Computed values

Calculations on monoclinic ordered Ta₀.₅Nb₀.₅P (Cm) with DFT-PBE yield a P-site bond length averaged over the 6 nearest neighbours of 2.580 Å.

With DFT-PBE, we obtain for monoclinic TaNb₂CP₂ (Cm) a P-site bond length averaged over the 6 nearest neighbours of 2.525 Å.

Calculations on monoclinic Ta₂PVO₁₀ (Pm) with DFT (LDA) yield a P-site bond length averaged over the 6 nearest neighbours of 1.824 Å.

Calculations on monoclinic BiPSe₄ (Cm) with DFT-PBE yield a P-site bond length averaged over the 6 nearest neighbours of 2.719 Å.